Calculated properties

Compound, Case, Method, Remark, Result
bare Re(0001), "ordered monolayer of the carboxylic acid C9H18O2 (R-COOH → RCOO* + ½ H2, R = octyl)", optB88-vdW on rev-vdW-DF2 geometries, "not checked against measurements; a small difference, which magnifies errors", differential reaction energy per molecule from 3.81 to 4.36 molecules/nm² (negative = favorable) -2.6 eV; differential reaction energy per molecule from 4.36 to 5.08 molecules/nm² (negative = favorable) -2.3 eV
bare Au(111), "ordered monolayer of the alcohol C8H18O (R-OH → RO* + ½ H2, R = octyl)", rev-vdW-DF2, "not checked against measurements; without the herringbone reconstruction; a small difference, which magnifies errors", differential reaction energy per molecule from 3.92 to 4.58 molecules/nm² (negative = favorable) -0.2 eV; differential reaction energy per molecule from 4.58 to 5.49 molecules/nm² (negative = favorable) 0.3 eV
unfunctionalized RuO₂(110), "ordered monolayer of the amine C12H27N (R-NH2 → RNH2*, R = dodecyl)", optB88-vdW on rev-vdW-DF2 geometries, "not checked against measurements; r2SCAN+rVV10's magnetism here may be an artefact; a small difference, which magnifies errors; at one density or more, not every molecule is bonded to the surface; at one density or more, without spin, though the layer may be magnetic", differential reaction energy per molecule from 3.40 to 5.10 molecules/nm² (negative = favorable) -1.6 eV
clean hexagonal La₂O₃(0001) slab, "ordered monolayer of the sulfonic acid C8H18O3S (R-SO3H → RSO3* + H*, R = octyl, H* on a surface anion)", rev-vdW-DF2, "not checked against measurements; a small difference, which magnifies errors; at one density or more, includes a rearrangement of the surface", differential reaction energy per molecule from 2.99 to 3.74 molecules/nm² (negative = favorable) -3.2 eV; differential reaction energy per molecule from 3.74 to 4.99 molecules/nm² (negative = favorable) -0.3 eV
clean Rh(111) single-crystal surface, "ordered monolayer of the thiol C2H6S (R-SH → RS* + ½ H2, R = ethyl)", rev-vdW-DF2, "not checked against measurements; a small difference, which magnifies errors", differential reaction energy per molecule from 4.02 to 4.60 molecules/nm² (negative = favorable) -1.8 eV; differential reaction energy per molecule from 4.60 to 5.36 molecules/nm² (negative = favorable) -1.4 eV
unfunctionalized NiAl(110), "ordered monolayer of the phosphonic acid C11H25O3P (R-PO(OH)2 → RPO3H* + ½ H2, R = undecyl)", optB88-vdW on rev-vdW-DF2 geometries, "not checked against measurements; a small difference, which magnifies errors", differential reaction energy per molecule from 3.46 to 4.33 molecules/nm² (negative = favorable) -4.4 eV
clean Co(0001) single-crystal surface, "ordered monolayer of the phosphonic acid C18H39O3P (R-PO(OH)2 → RPO3* + H2, R = octadecyl)", r2SCAN+rVV10 on rev-vdW-DF2 geometries, "not checked against measurements; a small difference, which magnifies errors", differential reaction energy per molecule from 3.17 to 3.81 molecules/nm² (negative = favorable) 0.6 eV; differential reaction energy per molecule from 3.81 to 4.76 molecules/nm² (negative = favorable) -7.5 eV
pristine (110) surface of rutile SnO₂, "ordered monolayer of the amine C10H6F17N (R-NH2 → RNH2*, R = 1H,1H,2H,2H-perfluorodecyl)", rev-vdW-DF2, "not checked against measurements; sensitive to the slab's thickness; a small difference, which magnifies errors", differential reaction energy per molecule from 1.86 to 2.33 molecules/nm² (negative = favorable) -2.7 eV; differential reaction energy per molecule from 2.33 to 3.11 molecules/nm² (negative = favorable) -1.7 eV
clean Al(111) single-crystal surface, "ordered monolayer of the alkyne C12H5F17 (R-C≡CH → RCC* + ½ H2, R = 1H,1H,2H,2H-perfluorodecyl)", rev-vdW-DF2, "not checked against measurements; a thicker slab binds a little more weakly; a small difference, which magnifies errors", differential reaction energy per molecule from 2.42 to 2.90 molecules/nm² (negative = favorable) -1.1 eV; differential reaction energy per molecule from 2.90 to 3.63 molecules/nm² (negative = favorable) -0.9 eV
β-Si₃N₄(0001) substrate with 6.0 OH sites/nm² and 6.0 NH sites/nm², "ordered monolayer of the silanetriol C6H3F5O3Si (O-H* + R-Si(OH)3 → O-Si(OH)2R* + H2O, R = pentafluorophenyl)", rev-vdW-DF2, "not checked against measurements; the silanes aren't cross-linked; the uncoated surface has a lower, rebuilt form; a small difference, which magnifies errors", differential reaction energy per molecule from 2.00 to 4.00 molecules/nm² (negative = favorable) -0.4 eV
clean Ta(110) single-crystal surface, "ordered monolayer of the carboxylic acid C12H25NO2 (R-COOH → RCOO* + ½ H2, R = 11-aminoundecyl)", BEEF-vdW on rev-vdW-DF2 geometries, "not checked against measurements; a small difference, which magnifies errors; at one density or more, a carboxylate has bent over, and binds through its carbon too", differential reaction energy per molecule from 3.72 to 4.35 molecules/nm² (negative = favorable) -3.0 eV; differential reaction energy per molecule from 4.35 to 5.21 molecules/nm² (negative = favorable) -2.7 eV
unfunctionalized RuAl(110), "ordered monolayer of the carboxylic acid C12H24O2 (R-COOH → RCOO* + ½ H2, R = undecyl)", BEEF-vdW on rev-vdW-DF2 geometries, "not checked against measurements; r2SCAN+rVV10's magnetism here may be an artefact; a small difference, which magnifies errors", differential reaction energy per molecule from 3.19 to 3.99 molecules/nm² (negative = favorable) -2.3 eV; differential reaction energy per molecule from 3.99 to 5.32 molecules/nm² (negative = favorable) -1.3 eV
bare Ni(111), "ordered monolayer of the phosphonic acid C12H27O3P (R-PO(OH)2 → RPO3* + H2, R = dodecyl)", optB88-vdW on rev-vdW-DF2 geometries, "not checked against measurements; a small difference, which magnifies errors", differential reaction energy per molecule from 3.21 to 3.85 molecules/nm² (negative = favorable) -0.1 eV; differential reaction energy per molecule from 3.85 to 4.81 molecules/nm² (negative = favorable) -3.6 eV
bare Nb(110), "ordered monolayer of the phosphonic acid C4H11O3P (R-PO(OH)2 → RPO3H* + ½ H2, R = butyl)", r2SCAN+rVV10 on rev-vdW-DF2 geometries, "not checked against measurements; a small difference, which magnifies errors", differential reaction energy per molecule from 3.72 to 4.34 molecules/nm² (negative = favorable) -3.7 eV; differential reaction energy per molecule from 4.34 to 5.21 molecules/nm² (negative = favorable) -2.7 eV
(0001)-oriented alpha-quartz SiO₂ substrate with 9.7 geminal surface hydroxyls per nm², "ordered monolayer of the silanetriol C11H27NO3Si (O-H* + R-Si(OH)3 → O-Si(OH)2R* + H2O, R = 11-aminoundecyl)", BEEF-vdW on rev-vdW-DF2 geometries, "not checked against measurements; the silanes aren't cross-linked; a small difference, which magnifies errors; at one density or more, includes a rearrangement of the surface", differential reaction energy per molecule from 3.25 to 4.87 molecules/nm² (negative = favorable) -0.1 eV
bare Ru(10-10), "ordered monolayer of the amine C12H27N (R-NH2 → RNH2*, R = dodecyl)", BEEF-vdW on rev-vdW-DF2 geometries, "not checked against measurements; a small difference, which magnifies errors", differential reaction energy per molecule from 3.49 to 4.36 molecules/nm² (negative = favorable) -1.8 eV